Simulation summary

compound	symmetry	functional	lowest polar vibration [cm⁻¹]
BeFeF4	Cmcm	derived from displacements and Berry phases for the dielectric response (r2SCAN+rVV10)	101
copper niobate	No. 14	derived from displacements and Berry phases for the dielectric response (r2SCAN+U)	118
Mn2TiO6	C2/m	derived from displacements and Berry phases for the dielectric response (r2SCAN+U)	144
VWO5	No. 2	derived from displacements and Berry phases for the dielectric response (r2SCAN+U)	221